Task: estimate the revPBE result for RbBiRu$_2$O$_6$ in #123.
Answer: density of states within about 0.2 eV of the Fermi level 0.472 states/eV per atom

Q: What does r²SCAN give for SiPb in #194?
A: The density of states within about 0.2 eV of the Fermi level is 0.552 states/eV per atom.

Q: What does GGA-PBEsol give for Pt$_4$Ge$_3$Si$_3$ in #187 (+2% uniaxial strain along [11-20])?
A: The density of states within about 0.2 eV of the Fermi level is 0.354 states/eV per atom.

Q: What does r²SCAN give for indium monoantimonide in #123?
A: The density of states within about 0.2 eV of the Fermi level is 0.511 states/eV per atom and the mean Fermi velocity is 10.97 10⁵ m/s.

Q: What does PW91 give for an isolated sheet of Nb$_2$SeTe$_3$ (+1.6% uniaxial strain along a shortest lattice vector)?
A: The density of states within about 0.2 eV of the Fermi level is 0.840 states/eV per atom.

Q: What does GGA-PBE give for SnTa$_4$C$_3$Ge$_2$ in #156?
A: The density of states within about 0.2 eV of the Fermi level is 0.498 states/eV per atom.

Q: What does GGA-PBE give for Sb in Pm-3m?
A: The density of states within about 0.2 eV of the Fermi level is 0.502 states/eV per atom and the mean Fermi velocity is 15.59 10⁵ m/s.

Q: What does GGA-PBE give for Re$_3$B in #63 (at 8 GPa)?
A: The density of states within about 0.2 eV of the Fermi level is 0.559 states/eV per atom.